r2SCAN+rVV10 run on Ca2PbGeTe4 (Cmmm) finished: bulk modulus = 46 GPa
DFT-r2SCAN run on ScCr2Nb3O12 (P2/c) finished: bulk modulus = 199 GPa
DFT-r2SCAN run on SrMgZnTeO6 (P-3) finished: bulk modulus = 102 GPa
DFT-r2SCAN run on YZnSn (P63/mmc) finished: bulk modulus = 71 GPa
DFT-r2SCAN run on TiW7 (P4/mmm) finished: bulk modulus = 291 GPa
DFT-PBEsol run on InGeTe2 (P4/mmm) finished: bulk modulus = 51 GPa
DFT-r2SCAN run on Lu3ZnAs3Te (I-43m) finished: bulk modulus = 56 GPa
DFT-PBEsol run on La2Si2As2P3H (P21) finished: bulk modulus = 64 GPa